At the RPBE//rev-vdW-DF2 level, NH2NH/Ru(10-15) with 1.8 acac nm⁻² preadsorbed (1.69 nm² cell, acac: acetylacetonate) (remark: the same calculation in rev-vdW-DF2 missed its lab check on clean surfaces; the clean surface's cell may differ in width) shows a coverage-induced change in adsorption energy from the clean surface (positive if weaker) of 0.28 eV.
According to optB88-vdW//rev-vdW-DF2, N adsorbed on the Rh(111) surface with 1.9 preadsorbed EtCp ligands per nm² (supercell area of 1.57 nm²) (remark: the same calculation in rev-vdW-DF2 missed its lab check on clean surfaces; the clean surface's cell may differ in width) has a coverage-induced change in adsorption energy from the clean surface (positive if weaker) of 0.04 eV.
At the optB88-vdW//rev-vdW-DF2 level, CH3CH2OH adsorbed on Ir(111) precovered with 3.1 acac per nm² (1.61 nm² cell, acac: acetylacetonate) (remark: the same calculation in rev-vdW-DF2 missed its lab check on clean surfaces; the layer has a lower arrangement that the search missed; the search may have missed a lower arrangement of the layer; the clean surface's cell may differ in width) shows a coverage-induced change in adsorption energy from the clean surface (positive if weaker) of 0.35 eV.
According to optB88-vdW//rev-vdW-DF2, Si2Cl6 adsorbed on Ni/Si-terminated NiSi(111) precovered with 1.9 acac per nm² (1.54 nm² cell, acac: acetylacetonate) (remark: the same calculation in rev-vdW-DF2 missed its lab check on clean surfaces; the clean surface's cell may differ in width) has a coverage-induced change in adsorption energy from the clean surface (positive if weaker) of -0.17 eV.
At the rev-vdW-DF2 level, atomic Cl adsorbed on Si-terminated CoSi2(111) precovered with 0.7 iPr-dad per nm² (1.49 nm² cell, iPr-dad: 1,4-diisopropyl-1,4-diazabutadiene) (remark: this method missed its lab check on clean surfaces; the clean surface's cell may differ in width) shows a coverage-induced change in adsorption energy from the clean surface (positive if weaker) of -0.07 eV.
At the rev-vdW-DF2 level, Ru(acac) adsorbed on Al-terminated RuAl(100) precovered with 7.4 Al per nm² (1.61 nm² cell, acac: acetylacetonate) (remark: this method missed its lab check on clean surfaces; the surface itself rearranges; the clean surface's cell may differ in width) shows a coverage-induced change in adsorption energy from the clean surface (positive if weaker) of -0.89 eV.
At the optB88-vdW//rev-vdW-DF2 level, Mo((CH3)3CN)2Cl2 adsorbed on Mo(110) precovered with 11.4 H per nm² (1.75 nm² cell) (remark: the same calculation in rev-vdW-DF2 missed its lab check on clean surfaces; an adsorbed state may be short-lived; it may split as it lands) shows a coverage-induced change in adsorption energy from the clean surface (positive if weaker) of 1.29 eV.
At the optB88-vdW//rev-vdW-DF2 level, Al(CH3)2Cl adsorbed on Al/Ni-terminated NiAl(110) precovered with 1.2 iPr-dad per nm² (1.64 nm² cell, iPr-dad: 1,4-diisopropyl-1,4-diazabutadiene) (remark: the same calculation in rev-vdW-DF2 missed its lab check on clean surfaces; the clean surface's cell may differ in width) shows a coverage-induced change in adsorption energy from the clean surface (positive if weaker) of -0.30 eV.